Simulation summary

r2SCAN+U gives CaFe2O4 (I41/amd) a mean atomic volume of 12.2 Å³/atom. r2SCAN+rVV10 predicts that Cs2HgPo (Fm-3m) has a mean atomic volume of 45.3 Å³/atom. r2SCAN+rVV10 predicts that C12H24N10O8Zn (P-1) has a mean atomic volume of 9.0 Å³/atom. r2SCAN predicts that MnScAlS4 (Imma) has a mean atomic volume of 19.9 Å³/atom.